MACE-MPA-0 (machine-learned potential) predicts that BaSr2Ti3O9 (P-3m1) (+2% biaxial strain in the (0001) plane, other dimensions held) has a strain energy of 12.65 meV atom⁻¹ and an average in-plane stress (tensile positive) of 7.713 GPa.

r²SCAN gives orthorhombic ordered SnS1.5Se0.5 (Imm2, no. 44) (+1.2% uniaxial strain along [100]) a strain energy of 0.769 meV atom⁻¹ and a uniaxial stress (tension positive) of 0.877 GPa.

r2SCAN+D3(BJ) gives a 2D form of In6Se5S (+2% uniaxial strain along a shortest lattice vector) a strain energy of 2.275 meV atom⁻¹ and a uniaxial membrane stress (negative in compression) of 1.039 N/m.

MACE-MPA-0 (machine-learned potential) gives Ba2ZrNbO6 (P4/mmm) (+1% uniaxial strain along [100]) a strain energy of 1.089 meV atom⁻¹ and a uniaxial stress (tension positive) of 2.313 GPa.

r2SCAN+SOC gives a 2D form of GeBi2Te4 (+4% biaxial strain in its plane) a strain energy of 22.21 meV atom⁻¹ and an average in-plane stress (tensile positive) of 3.521 N/m.

PBE+D3(BJ) predicts that beta-GaSe (P6_3/mmc, no. 194) (+2% biaxial strain in the (0001) plane, other dimensions held) has a strain energy of 6.425 meV atom⁻¹ and an average in-plane stress (tensile positive) of 2.141 GPa.

LDA predicts that orthorhombic SnO (Pmn2_1, no. 31) (+2.4% biaxial strain in the (010) plane, other dimensions held) has a strain energy of 5.371 meV atom⁻¹ and an average in-plane stress (tensile positive) of 1.862 GPa.

PET-OMat-S (machine-learned potential) predicts that Ga2Al3PSb4 (R3m) (+2% biaxial strain in the (0001) plane) has a strain energy of 7.521 meV atom⁻¹ and an average in-plane stress (tensile positive) of 2.100 GPa.

PBE0 predicts that In2Ga2Sb3P (R3m) (+3% uniaxial strain along [11-20]) (remark: doubtful: it includes the strain energy of another functional's geometry) has a strain energy of 8.518 meV atom⁻¹.

HSE gives tetragonal ordered BaZr0.5Ti0.5O3 (P4/mmm, no. 123) (+2.4% biaxial strain in the (001) plane) (remark: doubtful: it includes the strain energy of another functional's geometry) a strain energy of 11.88 meV atom⁻¹.

GGA-PBEsol gives rhombohedral ordered ScGa0.5Al0.5S3 (R3, no. 146) (-1% uniaxial strain along [0001]) a strain energy of 0.525 meV atom⁻¹ and a uniaxial stress (tension positive) of -0.883 GPa.

GFN1-xTB (tight binding) predicts that rhombohedral ordered Sn0.5Ge0.5 (R-3m, no. 166) (-3% biaxial strain in the (11-20) plane) has a strain energy of 8.893 meV atom⁻¹ and an average in-plane stress (tensile positive) of -1.632 GPa.